{"formula": "ordered Mg0.5Hg0.25Cd0.25Se", "sg": "I-42m, tetragonal", "xc": "r2SCAN+rVV10", "mean Bader charge (Mg) [e]": 1.65, "mean Bader charge (Hg) [e]": 0.44, "mean Bader charge (Cd) [e]": 0.81, "mean Bader charge (Se) [e]": -1.14}
{"formula": "LaAgAuGe2", "sg": "I-4m2, tetragonal", "xc": "r²SCAN", "elastic constant (C11) [GPa]": 154, "elastic constant (C12) [GPa]": 50.7, "elastic constant (C13) [GPa]": 74.4, "elastic constant (C33) [GPa]": 145, "elastic constant (C44) [GPa]": 55.5, "elastic constant (C66) [GPa]": 34.7}